Simulation summary

SbGaCl6 (C2) by GW (G0W0 from HSE06) => absorption edge at α = 10 μm⁻¹ 5.368 eV, reflectivity at 589 nm 10.41 %, real refractive index (589 nm) 1.953, k (589 nm) 0.000, real refractive index (193 nm) 2.437, k (193 nm) 1.475
SnTa2O6 (C2/c) by DFT-PBEsol => absorption edge at α = 10 μm⁻¹ 2.691 eV, reflectivity at 589 nm 22.20 %, real refractive index (589 nm) 2.782, k (589 nm) 0.037, real refractive index (193 nm) 1.683, k (193 nm) 1.545 [experiment: refractive index 2.418 (at 589 nm, middle principal value)]
Sn2MgO3 (Pmn21, No. 31) by DFT-PBEsol => absorption edge at α = 10 μm⁻¹ 1.629 eV, reflectivity at 589 nm 28.02 %, real refractive index (589 nm) 2.976, k (589 nm) 0.854, real refractive index (193 nm) 1.562, k (193 nm) 1.131
Mg2Pb5S5Se2 (Cm, No. 8) by TPSS => absorption edge at α = 10 μm⁻¹ 2.073 eV, reflectivity at 589 nm 41.84 %, real refractive index (589 nm) 4.600, k (589 nm) 0.528, real refractive index (193 nm) 1.339, k (193 nm) 1.608
HgCN2 (P21/c, No. 14) by r2SCAN+rVV10 => absorption edge at α = 10 μm⁻¹ 3.210 eV, reflectivity at 589 nm 16.76 %, real refractive index (589 nm) 2.386, k (589 nm) 0.000, real refractive index (193 nm) 2.117, k (193 nm) 1.189
Ca2Mg2SiGe (Pmc21, No. 26) by DFT-r2SCAN => absorption edge at α = 10 μm⁻¹ 1.541 eV, reflectivity at 589 nm 51.43 %, real refractive index (589 nm) 5.090, k (589 nm) 2.198, real refractive index (193 nm) 0.872, k (193 nm) 1.912
tetragonal InTe (I4/mcm), +0.8% uniaxial strain along [001] by HISS => absorption edge at α = 10 μm⁻¹ 2.010 eV, reflectivity at 589 nm 38.94 %, real refractive index (589 nm) 4.252, k (589 nm) 0.520, real refractive index (193 nm) 1.177, k (193 nm) 2.231
LuAsO4 (I41/amd, No. 141) by N12 => absorption edge at α = 10 μm⁻¹ 5.436 eV, reflectivity at 589 nm 10.26 %, real refractive index (589 nm) 1.943, k (589 nm) 0.000, real refractive index (193 nm) 2.373, k (193 nm) 0.454